2H-MoSe2 (P63/mmc) with Tc on 4.17% of the Mo sites (6.7×10²⁰ cm⁻³), bulk layered crystal, periodic array of neutral dopants, at the undoped r2SCAN+rVV10 lattice, site symmetry mm2, no spin-orbit coupling / r²SCAN on r²SCAN+rVV10 geometries (remark: not checked against measurements; another form is close in energy, and other methods may prefer it) / energy of the conduction-band valley on the K→H line at 0.25 of its length relative to the CB minimum, undoped host 0.179 eV / change on doping in the energy of the conduction valley at 0.25 of the way from K to H relative to the band edge 0.004 eV / undoped-host depth of the valence-band extremum at K below the valence-band edge 0.322 eV / Δ depth of the K valence valley below the valence band edge, doped vs. undoped -0.006 eV
rhenium-doped 2H-WSe2 (P63/mmc) at a doping concentration of 2.0×10²¹ cm⁻³ (12.5% of W sites), 3D bulk layered phase, charge-neutral ordered dopants, undoped r2SCAN+rVV10 cell, mm2 dopant site, no spin-orbit / r²SCAN on r²SCAN+rVV10 geometries (remark: not checked against measurements; another form is close in energy, and other methods may prefer it; its carriers are neither clearly free nor bound) / energy of the conduction-band valley on the K→H line at 0.25 of its length relative to the CB minimum, undoped host 0.255 eV / undoped-host depth of the valence-band extremum at K below the valence-band edge 0.225 eV / Δ depth of the K valence valley below the valence band edge, doped vs. undoped -0.106 eV
2H-WSe2 (P63/mmc) with a substitutional Re_W density of 3.2×10²⁰ cm⁻³ (2% of the W sublattice), 3D bulk layered phase, charge-neutral ordered dopants, undoped r2SCAN+rVV10 cell, mm2 dopant site, no spin-orbit / TASK on r²SCAN+rVV10 geometries (remark: not checked against measurements; another form is close in energy, and other methods may prefer it) / energy of the conduction-band valley on the K→H line at 0.25 of its length relative to the CB minimum, undoped host 0.186 eV / change on doping in the energy of the conduction valley at 0.25 of the way from K to H relative to the band edge -0.021 eV / undoped-host depth of the valence-band extremum at K below the valence-band edge 0.222 eV / Δ depth of the K valence valley below the valence band edge, doped vs. undoped -0.009 eV
2H-MoSe2 (P63/mmc) with a substitutional S_Se density of 6.7×10²⁰ cm⁻³ (2.08% of the Se sublattice), layered crystal in bulk form, neutral dopant superlattice, r2SCAN+rVV10 cell parameters of the undoped host, SOC excluded / LAK on r²SCAN+rVV10 geometries (remark: not checked against measurements) / energy of the conduction-band valley on the K→H line at 0.25 of its length relative to the CB minimum, undoped host 0.172 eV / change on doping in the energy of the conduction valley at 0.25 of the way from K to H relative to the band edge -0.016 eV / undoped-host depth of the valence-band extremum at K below the valence-band edge 0.315 eV / Δ depth of the K valence valley below the valence band edge, doped vs. undoped 0.013 eV
fluorine-doped 2H-WSe2 (P63/mmc) at a doping concentration of 2.0×10²¹ cm⁻³ (6.25% of Se sites), bulk vdW solid, neutral dopant array, undoped-host lattice parameters from r2SCAN+rVV10, site point group m, SOC off / LAK on r²SCAN+rVV10 geometries (remark: not checked against measurements; another form is close in energy, and other methods may prefer it) / energy of the conduction-band valley on the K→H line at 0.25 of its length relative to the CB minimum, undoped host 0.263 eV / change on doping in the energy of the conduction valley at 0.25 of the way from K to H relative to the band edge 0.005 eV / undoped-host depth of the valence-band extremum at K below the valence-band edge 0.222 eV / Δ depth of the K valence valley below the valence band edge, doped vs. undoped -0.005 eV
2H-WS2 (P63/mmc) with a substitutional Os_W density of 7.7×10²⁰ cm⁻³ (4.17% of the W sublattice), 3D bulk layered phase, charge-neutral ordered dopants, undoped r2SCAN+rVV10 cell, mm2 dopant site, no spin-orbit / LAK on r²SCAN+rVV10 geometries (remark: not checked against measurements) / energy of the conduction-band valley on the K→H line at 0.25 of its length relative to the CB minimum, undoped host 0.163 eV / change on doping in the energy of the conduction valley at 0.25 of the way from K to H relative to the band edge 0.037 eV